Calculated properties

Compound & Symmetry & Functional & Remark & Shortest nearest-neighbor distance [Å] \\
\hline
PbSnSSe & P2$_{1}$/m & HSE06 & - & 2.650 \\
SrAu3Si2 & C2/m & r2SCAN & - & 2.385 \\
InAl3AsSb3 & Cm & HSE06 & - & 2.484 \\
Ba6PtAs2 & C2/m & PBEsol & - & 3.067 \\
Fe5Co4Ge & C2/m & r2SCAN & - & 2.428 \\
NiTi & P2$_{1}$/m & r2SCAN & - & 2.518 \\
Ag2Zn8Ga & C2/m & r2SCAN & - & 2.587 \\
LiFeAl$_{2}$O$_{6}$ & C2/m & HSE06 & not the ground state & 1.841 \\
MnCo$_{4}$Pd & P2/m & PBEsol & - & 2.382 \\
NiCu$_{6}$ & C2/m & PBEsol & - & 2.488 \\
BaCuCrTe$_{3}$ & P2$_{1}$/m & r2SCAN & - & 2.629 \\
Y2Cu2Ga & C2/c & r2SCAN & - & 2.459 \\